DFT results

Calculations on C_i at the asymmetric Σ27 GB of fcc Ir, (1 -4 1)/(-11 -4 5), θ = 35.4° (number 76 of 148 candidate sites, most stable first, ranked by a machine-learned force field, solute areal density 1.06 nm⁻²) with PBEsol (remark: not checked against measurements; the solute changed the boundary's structure) yield a segregation energy from its most stable site in bulk Ir (negative if bound) of -0.56 eV.